Simulation summary

With diffusion Monte Carlo on cohesion (with LDA's fixed nodes), we obtain for monoclinic MgCaLiSiN₃ in #12 a DMC cohesive energy of 4.64 eV/atom.